First-principles data

surface reaction Si3H8* → SiH3SiHSiH3* + H* on silicon-terminated tetragonal WSi2(112) precovered with 4.8 CH3/nm², lateral cell area: 1.24 nm² by harmonic transition-state theory on r2SCAN+rVV10//rev-vdW-DF2 (remark: the same calculation in rev-vdW-DF2 missed its lab check on clean surfaces' barriers; the layer rearranges into a higher form than its reference, and a lower one may exist; the barrier may be too high, as the path starts above the reactants' lowest state; the surface itself rearranges) → log10 of the reverse rate constant in s⁻¹ at 300 °C, per site at unit coverages 2.3
surface reaction SiH4(ads) → SiH3(ads) + H(ads) on Ni/Si-terminated NiSi(111) initially covered with CH2CHCH2 at 1.7 per nm², lateral cell area: 1.16 nm² by harmonic transition-state theory on r2SCAN+rVV10//rev-vdW-DF2 (remark: the same calculation in rev-vdW-DF2 missed its lab check on clean surfaces' barriers) → log10 of the reverse rate constant in s⁻¹ at 300 °C, per site at unit coverages 0.3, log10 of the reactive sticking coefficient at 300 °C, neglecting site blocking by the layer -0.4
reaction of Hf(CH3)* with H* forming Hf* and CH4* on Hf/N-terminated HfN(100) by harmonic transition-state theory on RPBE//rev-vdW-DF2 (remark: the saddle is only one stage's, and another may be higher; DFT didn't follow the whole path) → log10 of the reverse rate constant in s⁻¹ at 300 °C, per site at unit coverages 11.2
the reaction HCOOH* → CHOH* + O* on Ru(0001) precovered with 2.9 CH2CHCH2 per nm², 1.02 nm² cell by harmonic transition-state theory on optB88-vdW//rev-vdW-DF2 (remark: the same calculation in rev-vdW-DF2 missed its lab check on clean surfaces' barriers; an adsorbed state may be short-lived) → log10 of the reverse rate constant in s⁻¹ at 300 °C, per site at unit coverages 4.1
surface reaction AlI2(ads) + NiCl2(ads) → AlClI2(ads) + NiCl(ads) on Al-terminated NiAl(100) by harmonic transition-state theory on r2SCAN+rVV10//rev-vdW-DF2 (remark: the same calculation in rev-vdW-DF2 missed its lab check on barriers; a lower minimum than the products' lies just after the saddle) → log10 of the reverse rate constant in s⁻¹ at 300 °C, per site at unit coverages 9.4
AlH(CH3)2_ads → AlH(CH3)_ads + CH3_ads on CuAl2(001) (θ phase, Al termination, 6.8 preadsorbed I/nm²), lateral cell area: 1.46 nm² by harmonic transition-state theory on rev-vdW-DF2 (remark: this method missed its lab check on clean surfaces' barriers; the surface itself rearranges) → log10 of the reverse rate constant in s⁻¹ at 300 °C, per site at unit coverages 4.7, log10 of the reactive sticking coefficient at 300 °C, neglecting site blocking by the layer -5.6
reaction MoH2(Cp)* → MoH(Cp)* + H* on Mo(110) by harmonic transition-state theory on r2SCAN+rVV10//rev-vdW-DF2 (remark: the same calculation in rev-vdW-DF2 missed its lab check on barriers; an adsorbate's ring lies on the surface, and has nearly left its metal) → log10 of the reverse rate constant in s⁻¹ at 300 °C, per site at unit coverages 8.6
the reaction AlH(CH3)2* → Al(CH3)2* + H* on Al-terminated RuAl(100) precovered with 1.9 dmbd per nm², 1.61 nm² cell, dmbd: 2,3-dimethylbutadiene by harmonic transition-state theory on rev-vdW-DF2 (remark: this method missed its lab check on clean surfaces' barriers; the program warned about an electronic state) → log10 of the reverse rate constant in s⁻¹ at 300 °C, per site at unit coverages 6.2
bond cleavage in N2O* to yield NO* and N* on Rh(111) with an acetylacetonate adlayer of 1.9 ligands nm⁻², 1.57 nm² cell, acac: acetylacetonate by harmonic transition-state theory on RPBE//rev-vdW-DF2 → log10 of the reverse rate constant in s⁻¹ at 300 °C, per site at unit coverages -5.6, log10 of the reactive sticking coefficient at 300 °C, neglecting site blocking by the layer -10.2
SiF4* → SiF3* + F* on Si-terminated IrSi(011) (b < a < c) with 15.3 Si nm⁻² preadsorbed, lateral cell area: 1.57 nm² by harmonic transition-state theory on RPBE//rev-vdW-DF2 (remark: the surface itself rearranges; the layer is metastable; DFT didn't follow the whole path) → log10 of the reverse rate constant in s⁻¹ at 300 °C, per site at unit coverages -7.0, log10 γ at 300 °C, γ = reaction probability per gas-surface collision -13.3
reaction SiH3CH3* → CH3* + SiH3* on Si-terminated MnP-type RhSi(011) (axes b < a < c) precovered with 8.8 Cl per nm², lateral cell area: 1.58 nm² by harmonic transition-state theory on optB88-vdW//rev-vdW-DF2 (remark: the same calculation in rev-vdW-DF2 missed its lab check on clean surfaces' barriers; the saddle has no imaginary mode on a rigid slab) → log10 of the reverse rate constant in s⁻¹ at 300 °C, per site at unit coverages 2.1, log10 of the reactive sticking coefficient at 300 °C, neglecting site blocking by the layer -11.0
surface step SiH4* → SiH3* + H* on the Ni termination of δ-Ni2Si(100) (cell axes b < a < c) covered beforehand with 2.9 PF3 per nm², lateral cell area: 1.05 nm² by harmonic transition-state theory on optB88-vdW//rev-vdW-DF2 (remark: the same calculation in rev-vdW-DF2 missed its lab check on clean surfaces' barriers; the layer rearranges into a higher form than its reference, and a lower one may exist) → log10 of the reverse rate constant in s⁻¹ at 300 °C, per site at unit coverages 11.6
SiH3CH3* dissociation into SiH2CH3* and H* on Si-terminated Mo3Si(110) with 11.1 preadsorbed C atoms per nm², lateral cell area: 1.35 nm² by harmonic transition-state theory on rev-vdW-DF2 (remark: this method missed its lab check on clean surfaces' barriers; the surface itself rearranges; the layer rearranges into a lower form than its reference; the layer has a lower arrangement that the search missed; counts from the reactant's rearranged layer; may include a further rebuilding of the surface) → log10 of the reverse rate constant in s⁻¹ at 300 °C, per site at unit coverages 2.6
reaction Si3H8* → SiH3SiH2* + SiH3* on Si-terminated tetragonal MoSi2(112) precovered with 14.5 F per nm², lateral cell area: 1.24 nm² by harmonic transition-state theory on RPBE//rev-vdW-DF2 (remark: the surface itself rearranges; the layer rearranges into a higher form than its reference, and a lower one may exist; an adsorbed state may be short-lived; the layer has a lower arrangement that the search missed; counts from the reactant's rearranged layer; may include a further rebuilding of the surface; no saddle, and the path may rise further) → log10 of the reverse rate constant in s⁻¹ at 300 °C, per site at unit coverages 7.8
reaction Si2H6* → 2 SiH3* on Co/Si-terminated CoSi(100) precovered with 1.9 (Cp) per nm², lateral cell area: 1.56 nm² by harmonic transition-state theory on r2SCAN+rVV10//rev-vdW-DF2 (remark: the same calculation in rev-vdW-DF2 missed its lab check on clean surfaces' barriers; the slab's lower magnetic state isn't used) → log10 of the reverse rate constant in s⁻¹ at 300 °C, per site at unit coverages 4.0, log10 of the reactive sticking coefficient at 300 °C, neglecting site blocking by the layer 0.0
reaction Al(C2H5)(MeCp)* → Al(C2H5)* + (MeCp)* on Al-terminated D023-ZrAl3(110) by harmonic transition-state theory on rev-vdW-DF2 (remark: this method missed its lab check on barriers; no saddle, as the path falls straight to the products) → log10 of the reverse rate constant in s⁻¹ at 300 °C, per site at unit coverages 10.1